Calculated properties

We ran r2SCAN molecular dynamics on one impact of a neutral 15 eV Ar atom on adsorbate-free GaN(10-10) (θ = 0°, impact parameters 1.79 Å to the topmost N and 1.80 Å to Ga 0.3 Å below the top, T = 0 K, depth z positive into the slab from the highest host atom, z < 0 above it) (remark: one trajectory, not a mean) and found that its kinetic energy of the projectile (at 1.3 fs) is 15.04 eV, its kinetic energy of the projectile (at 8.9 fs) is 15.05 eV, its kinetic energy of the projectile (at 16.5 fs) is 14.66 eV, its kinetic energy of the projectile (at 24.2 fs) is 12.69 eV, its kinetic energy of the projectile (at 34.2 fs) is 6.01 eV and its kinetic energy of the projectile (at 38.1 fs) is 3.21 eV.
We ran r²SCAN on the Be_Ga-Si_Ga complex in β-Ga2O3 (charge 0, at a 4-fold site of Ga, C1 symmetry, local vibrational mode: the 4th highest of 4, mostly of atoms other than the defect's Si and Be) (remark: its lab check passed, but had no case like this; may lie within the host's longitudinal optical band) and found that its harmonic wavenumber is 820 cm-1.
When V_Ga in zinc-blende GaP (total magnetization (μB): 3 for q = 0, 2 for q = -1) is calculated with DD-r2SCAN (remark: the spin is unsure; such values missed their lab check), the emission width at 0 K (electron capture at charge 0) is 0.16 eV and the emission width at 0 K (hole capture at charge -1) is 0.14 eV.
When a free-standing (111) film of 5 cation layers cut from polar orthorhombic (Pca21) Hf0.5Zr0.5O2 (polar axis c, Hf and Zr in alternate planes, with 4 H2O taken up on each face and 1 × (H⁺ taken off on the positive face and H⁺ added on the negative face) per 45 Å² cell) is calculated with r2SCAN+rVV10 (remark: not checked against measurements; some molecules are loosely bound and turn easily; sensitive to the arrangement of H; the k-mesh can miss a band edge), the electron affinity (polarization's positive face) is 1.74 eV.
When a freestanding 5-nm-thick (111)-oriented thin film of Au [Fm-3m] (21-layer slab) is calculated with r²SCAN (remark: not checked against measurements), the excess energy over the bulk crystal (0 K) is 0.038 eV/atom and the excess energy per nominal surface area (0 K) is 0.86 J/m².
When a Zn atom (bonded to 4 O; 2.87 Å from the defect) at interstitial H (charge +1; as a hydroxyl; nearest metals Ga at 2.4 Å, Ga at 2.4 Å, Ga at 2.8 Å, Zn at 2.9 Å and Ga at 3.0 Å) in a-Ga-Zn-O (cation ratio Ga:Zn = 5:1) is calculated with r²SCAN (remark: such values missed their lab check; a learned potential made the glass; the sign means little, as η is near 1), the quadrupole coupling C_Q of ⁶⁷Zn is 16.2 MHz and the field-gradient asymmetry η is 0.94.
When the aqueous cleavage of the Ge-Si bond of GeH3-SiH3 (a cluster model of SiGe) by HF with H3O⁺ (3 further explicit waters, etchant at 1 mol/L, its parts already together, direct path with no adduct) is calculated with PBE0-D3(BJ)/SMD//B3LYP-D4 (remark: this method missed its lab check), the Gibbs energy of the reactant complex relative to the separated reactants (25 °C) is 28.7 kJ/mol, the Gibbs energy of the transition state relative to the separated reactants (Ge-F forms, Ge-Si breaks and 3 H transfers, 25 °C) is 186.5 kJ/mol and the Gibbs energy of the product complex relative to the separated reactants (25 °C) is 22.4 kJ/mol.
When the Hf_Al-H_i complex in theta-Al2O3 [C2/m] (charge 0, Cs symmetry, local vibrational mode: the highest of 3) is calculated with r²SCAN, the harmonic wavenumber is 1697 cm-1, the harmonic wavenumber (100-site cell, one k-point) is 1721 cm-1 and the harmonic wavenumber (D in place of the defect's H) is 1225 cm-1.
When the reaction Rh(cod)(Cp)* → Rh(cyclo[CCHCHCHCH])(cod)* + H* on Rh(211) precovered with 7.3 CO per nm² (1.78 nm² cell, cod: 1,5-cyclooctadiene) is calculated with r2SCAN+rVV10//rev-vdW-DF2 (remark: the same calculation in rev-vdW-DF2 missed its lab check on clean surfaces' barriers; the slab's lower magnetic state isn't used), the energy of the transition state relative to the gas-phase reactant is -1.62 eV and the energy of the transition state less that on the clean surface, both relative to the gas is 1.77 eV.
When Mo diffusion via vacancies in ScAl intermetallic [Pm-3m] (replacing aluminum, with an aluminum-site vacancy as its partner) is calculated with r²SCAN (remark: this method missed its lab check; the whole cell distorts, so it may depend on the cell's size; an upper bound), the activation energy of diffusion at a fixed vacancy concentration is 3.07 eV.
When the Cl_O-V_O complex in m-ZrO2 (charge 0, spin 1/2, on the O site with 3 Zr at a mean 2.09 Å and the O site with 3 Zr at a mean 2.09 Å, about C1 symmetry, nucleus: Zr with 7 O at 2.07 to 2.27 Å, 3.09 Å from the atom with the most spin) is calculated with PBEsol on HSE06 geometries, the net spin on the atom (in its Voronoi cell) is 0.166 electrons.
We ran ωB97X-D3(BJ) on gaseous BMe2(acac)⁻ (doublet, anion of: (acetylacetonato)dimethylborane) and found that its Hirshfeld spin population on the acetylacetonato ligand is 0.97.
When the gas-phase dissociation CrO2Et2⁻ → Cr(O)Et2⁻ + O is calculated with ωB97M-V//ωB97X-D3(BJ) (remark: not checked against measurements; unsure, as CCSD(T) disagrees; the double hybrid and the other functionals disagree), the dissociation energy at 0 K is 5.87 eV.
We ran optB88-vdW//rev-vdW-DF2 on the reaction CCHCHCC* → CHCHC* + C2* on Al-terminated D0₂₃-ZrAl3(110) (remark: the same calculation in rev-vdW-DF2 missed its lab check) and found that its activation barrier from the adsorbed reactant is 1.50 eV.
We ran r2SCAN+rVV10 on centrosymmetric tetragonal P42/nmc HfO2 with S on 6.25% of the anion positions (Hf32O60S4 supercell, zero stress) (remark: the tetragonal cell is distorted, and is tetragonal only on average) and found that its effective coordination number of Hf is 6.2, its mean bond length of Hf is 2.133 Å, its effective coordination number of O is 3.3, its mean bond length of O is 2.130 Å, its effective coordination number of S is 4.1 and its mean bond length of S is 2.536 Å.
We ran r²SCAN on Co at the coincidence boundary between Ir (111) and hexagonal wurtzite AlN (000-1) terminated by N (one solute per 0.77 nm² of interface, lattice-matched at 4:3 surface cells with a 30° twist, mismatch strain of 1% and 1% taken up by AlN) (remark: not checked against measurements; an idealized interface, with no sites tried inside the AlN; the fracture surfaces are metastable) and found that its free-surface segregation energy from a substitutional site in bulk Ir (negative if bound) (solute on the Ir fracture surface) is -1.81 eV.
We ran ωB97X-D3(BJ) on an intermediate of the gas-phase ligand exchange WBr5 + BCl3 → WBr4Cl + BBrCl2 (doublet, with both the old and the new bonds) and found that its B-Br distance (bond that the reaction forms) is 2.13 Å and its B-Br Mayer bond order (bond that the reaction forms) is 0.78.
When amorphous gallium zinc oxide (1:5 Ga:Zn) with one O replaced by F (mean of the values at the individual sites) is calculated with HSE06 (relaxed in HSE06) (remark: a learned potential made the glass; not checked against measurements), the Fermi level, counted upwards from the conduction band minimum, at which the ion takes two electrons and parts into a neutral O vacancy and a distant ion (charge +1) is 0.21 eV.
We ran DD-PBE0 on HSE06 geometries on Mg on C's site next to N on C's site in C [Fd-3m] (charge 0, spin 1/2, about Cs symmetry, nucleus: C with 4 C at 1.49 to 1.56 Å and 1 Mg at 2.53 Å, 1.49 Å from the atom with the most spin, mean of 2 alike) and found that its isotropic ¹³C hyperfine coupling a is -15.4 MHz, its axial ¹³C hyperfine coupling b (A∥ = a + 2b) is 2.18 MHz and its net spin on the atom (in its Voronoi cell) is 0.007 electrons.
When bulk diffusion of N in Ir is calculated with PBEsol (remark: the same calculation in r2SCAN missed its lab check), the activation energy including any defect formation is 2.11 eV.
We ran optB88-vdW//rev-vdW-DF2 on the surface reaction SiH2I2* → SiHI2* + H* on nickel-terminated δ-Ni2Si(100) (axes b < a < c) precovered with 13.4 silicon atoms/nm² (surface cell area 1.05 nm²) (remark: not checked against measurements; the surface itself rearranges) and found that its reaction energy (each species adsorbed separately) is -1.32 eV.
We ran DD-PBE0 on HSE06 geometries on the F_O-N_O complex in anatase TiO2 [I4_1/amd] (spin-1/2 center with charge +1, near-Cs symmetry) (remark: this charge is never the stable one) and found that its net spin on all the F atoms is 0.00 electrons, its net spin on all the N atoms is 0.83 electrons, its net spin on all the O atoms is 0.20 electrons and its net spin on all the Ti atoms is -0.03 electrons.
We ran HSE06 ΔSCF on r2SCAN geometries on the Si_C-Ti_Si complex in 4H-SiC (4H polytype, charge 0, on the C site with 4 Si at 1.89 Å and the Si site with 4 C at 1.88 to 1.89 Å, atom: C with 3 Si at 1.85 to 1.87 Å and 1 Ti at 2.00 Å, 2.0 Å from the defect) (remark: such values missed their lab check) and found that its core-level C 1s binding-energy shift (relative to the same site in the perfect crystal) is -0.61 eV and its core-level C 1s binding-energy shift (relative to the mean over C's sites in the perfect crystal) is -0.64 eV.
We ran DD-PBE0 on HSE06 geometries on the Sc_Al-Si_Al complex in wurtzite AlN (charge 0, spin 1/2, about C1 symmetry, nucleus: Al with 4 N at 1.87 to 1.90 Å, 5.32 Å from the atom with the most spin) and found that its net spin on the atom (in its Voronoi cell) is 0.009 electrons.